DFT results

InTi2N MAX phase, interstitial S (S_{i}); r2SCAN (remark: with the framework broken); binding energy for single-S insertion: -2.50 eV
Hg2CdTe3 (mercury cadmium telluride) [Cc, No. 9], interstitial S (S_{i}); r2SCAN+rVV10; binding energy for single-S insertion: -0.89 eV; V(host + one S atom) − V(host): 16.3 Å3; change in the cell's net magnetic moment due to a single sulfur interstitial: 0.00 μB